crystal & space group & case & functional & remark & result \\
\hline
Hf$_3$ZrMo$_2$N$_6$ & R3 & - & r2SCAN+SOC & doubtful: it includes the strain energy of another functional's geometry & heat of formation -1.15 eV per atom \\
AlNb$_2$ & P6$_3$/mmc & (11-20) facet, 9.3 Å thick & SevenNet-0 (machine-learned potential) & - & surface energy per unit area 2.02 J/m² \\
NaSnSb & P63mc & (10-10) surface, 3.7 Å film & DFT-PBEsol & - & EA 4.10 eV \\
MgZnO2 & P3m1 & (11-20) surface, 4.9 Å film & HSE06@PBE & - & ionization potential 7.14 eV \\
H$_2$MnO$_2$ & C2/m & neutral H vacancy (V$_{\mathrm{H}}$), 30-atom host supercell, chemical potentials taken from the elemental phases & rSCAN & doubtful: it includes the strain energy of another functional's geometry & formation energy 0.78 eV \\
LiSbSn$_2$O$_6$ & R3 & neutral Li-on-Sn antisite (Li$_{\mathrm{Sn}}$) (site 1 of 2), simulation box of 30 atoms & DFT (LDA) & doubtful & total spin magnetic moment of the cell 0.092 μB; maximum site-projected spin moment 0.024 μB \\
Cd$_2$HgS$_3$ & P3m1 & S-site Se (Se$_{\mathrm{S}}$) (site 3 of 6), 1 of 18 replaced & PET-OMat-S+D3(BJ) (machine-learned potential) & - & ΔE$_{sub}$ 0.25 eV \\
NiAl$_3$ & C2/m & (010) facet, 6.9 Å thick & EAM (force field) & - & surface energy per unit area 1.37 J/m² \\
Cu3Au-type PtNi$_3$ & - & - & SevenNet-l3i5 (machine-learned potential) & - & cell volume per atom 12.2 Å³/atom \\
NiIn4 & Ccce & - & MACE-MPA-0 (machine-learned potential) & - & lowest zone-centre optic mode frequency (negative when imaginary) 38.51 1/cm \\
InAl4 & I4/mmm & (110) surface, 8.5 Å film & DFT-PBE & - & mean nearest-neighbor separation 2.909 Å; height difference between the highest and lowest nuclei in the film 7.533 Å; shortest interatomic distance 2.838 Å \\
CoPtPdNi & P4mm & - & DFT-PBEsol & without LO-TO splitting & highest Γ-point phonon frequency 254 1/cm \\
ZrWN2 & P-6m2 & - & DFT-PBEsol & - & unit-cell edge length a 3.641 Å; lattice constant c 4.379 Å \\
sinoite (Si$_2$N$_2$O) & - & (110) facet, 9.4 Å thick & PBE+D2 & - & calculated E$_g$^dir 3.777 eV \\
Ga$_2$AlN$_3$ & Imm2 & (010) facet, 9.5 Å thick & DFT-PBE & - & ionization potential 5.83 eV \\
InGaZnO$_4$ & R3m & neutral F at an interstitial site (F$_{\mathrm{i}}$), 28-atom host supercell, chemical potentials taken from the elemental phases & DFT-r2SCAN & - & formation energy 0.35 eV \\